## thermal RhAl ALD sequence [RhCl(CO)<sub>2</sub>]2/purge/Al(CH<sub>3</sub>)<sub>2</sub>Cl/purge/H<sub>2</sub>/purge on Al/Rh-terminated RhAl(110), doses: 10 Pa for 2 s then 100 Pa for 10 s then 100 Pa for 10 s, with 5 s purges
a mean-field microkinetic model on optB88-vdW//rev-vdW-DF2 (worse than guessing on published processes) results
remark: this model missed its lab check; growth from the precursor alone may be false; the model has no sink for the precursor's carbon, so any that stays limits growth; self-limited growth, off the film's composition, with solid C favoured
net Al growth per cycle (200 °C): 5.1 atoms/nm²
net Rh growth per cycle (200 °C): 13 atoms/nm²

## thermal ABC-type ALD of RuAl (A = Ru<sub>3</sub>(CO)<sub>12</sub>, B = Al(CH<sub>3</sub>)<sub>3</sub>, C = H<sub>2</sub>) on Al-terminated RuAl(100), doses: 10 Pa for 2 s then 100 Pa for 10 s then 100 Pa for 10 s, with 5 s purges
a mean-field microkinetic model on r2SCAN+rVV10//rev-vdW-DF2 (worse than guessing on published processes) results
remark: this model missed its lab check; growth from the precursor alone may be false; the model has no sink for the precursor's carbon, so any that stays limits growth; no growth of RuAl, with solid Al2O3 favoured; that may be false, as this functional puts deposition too far uphill; the co-reactant alone keeps depositing its own metal; not yet steady
net Al growth per cycle (400 °C): 0.27 atoms/nm²
net Ru growth per cycle (400 °C): 0.0089 atoms/nm²

## thermal ALD of CuAl2 on Al-terminated θ-CuAl2(001) from Cu(P(CH3)3)Cp, then Al(CH3CH(CH2)CH3)3, doses: 10 Pa for 2 s then 100 Pa for 10 s, with 5 s purges
a mean-field microkinetic model on optB88-vdW//rev-vdW-DF2 (worse than guessing on published processes) results
remark: this model missed its lab check; the precursor already loosens a ligand as it lands; the model has no sink for the precursor's carbon, so any that stays limits growth; saturation is unsure, as dense layers rebuild the surface; the cycles deposit an excess of the co-reactant's metal, off the film's composition, with solid C favoured; the amount may depend on the film's assumed reach; the co-reactant alone keeps depositing its own metal
net Al growth per cycle (200 °C): 4000 atoms/nm²
net Cu growth per cycle (200 °C): 27 atoms/nm²

## thermal ALD of NiAl on Al/Ni-terminated NiAl(110) from Ni(Me-amd)2, then Al(CH3CH(CH2)CH3)3, doses: 10 Pa for 2 s then 100 Pa for 10 s, with 5 s purges, Me-amd: N,N'-dimethylacetamidinate
a mean-field microkinetic model on rev-vdW-DF2 (worse than guessing on published processes) results
remark: this model missed its lab check; growth from the precursor alone may be false; the precursor already loosens a ligand as it lands; the model has no sink for the precursor's carbon, so any that stays limits growth; unlimited, CVD-like growth from an endless supply of gas, off the film's composition, with solid C favoured
net Al growth per cycle (400 °C): 710 atoms/nm²
net Ni growth per cycle (400 °C): 6300 atoms/nm²